| crystal | case | theory | result |
|---|---|---|---|
| TS2 for Si–N bond cleavage in SiF$_{3}$–NHSiH$_{3}$ (silicon nitride cluster model) by HF$_{2}$⁻ in water | 4 further explicit waters, etchant at 1 mol/L, associative path; at this point: H transfer | B3LYP-D4/C-PCM | Si-N distance (bond to the leaving group) 1.792 Å; magnitude of the imaginary frequency 430 cm-1 |
| first transition state for wet F⁻ etching of the Si-N bond in Si(NH$_{2}$)$_{3}$-NH$_{2}$, a cluster model of Si3N4, in water | no further explicit waters, etchant at 1 mol/L, associative path; at this point: Si-F forms | B3LYP-D4/C-PCM | Si-N distance (bond to the leaving group) 1.744 Å; magnitude of the imaginary frequency 178 cm-1; Si-F distance (forming bond) 2.355 Å; angle between the forming bond and the bond to the leaving group 79 degrees |
| first intermediate in the aqueous cleavage of the Si-N bond of Si(NHSiH3)(NH2)2-NH2 (a cluster model of silicon nitride) by HF with HCl | 3 further explicit waters, etchant at 1 mol/L, its parts already together, associative path; at this point: adduct | B3LYP-D4/C-PCM | Si-N distance (bond to the leaving group) 1.940 Å; Si-O distance (new bond) 1.887 Å; angle between the new bond and the bond to the leaving group 173 degrees |
| the first intermediate in the aqueous cleavage of the Si-N bond of Si(OPO(OH)2)(OH)2-NHSiH3 (a cluster model of nitride in phosphoric acid) by two HF | 3 further explicit waters, etchant at 1 mol/L, its parts already together, associative path; at this point: adduct | B3LYP-D4/C-PCM | Si-N distance (bond to the leaving group) 1.716 Å; Si-F distance (new bond) 1.710 Å; angle between the new bond and the bond to the leaving group 93 degrees |